First-principles data

zinc-blende GaP, diffusion of interstitial aluminum, path: the lowest for long-range travel, charge +1 by DFT-PBEsol (remark: not checked against measurements) -> migration energy ΔE_m 1.26 eV
a 3-atom Ni cluster on bare β-Si3N4(0001), lowest form found, unreacted with the surface by rev-vdW-DF2 (remark: the same calculation in r2SCAN+rVV10 missed its lab check; the program warned about an electronic state; a cluster changed between flat and heaped in this method; its magnetic state differs between methods; the surface is metastable, as it has a lower form) -> average energy per atom needed to remove all atoms of the cluster from the surface to vacuum as free atoms 4.59 eV
reaction SiCl2SiCl3* → SiCl3* + SiCl2* on Si-terminated PtSi(011) (axes b < a < c) by rev-vdW-DF2 (remark: the saddle is mainly another motion than the bond's breaking; further bonds break past the saddle) -> breaking Si–Si bond length in the transition state 2.49 Å, magnitude of the TS imaginary frequency with the slab atoms held fixed 24 cm⁻¹, total net Bader charge of the adsorbed species in the TS geometry -0.32 e, zero-point vibrational energy correction to the forward reaction barrier -0.04 eV
InGaZnO4 in P2/m, (W_In–V_In) defect complex, Ga and Zn ordered in rows, charge +1, spin 1/2, on the In site with 6 O at a mean 2.19 Å and the In site with 6 O at a mean 2.19 Å, about C1 symmetry, nucleus: W with 6 O at 1.80 to 2.17 Å, part of the defect, 5.23 Å from the atom with the most spin by PBEsol on HSE06 geometries (remark: transition-metal guests' couplings missed their lab check; the isotropic part lacks core polarization) -> axial hyperfine parameter b for ¹⁸³W (with A∥ = a + 2b) 0.02 MHz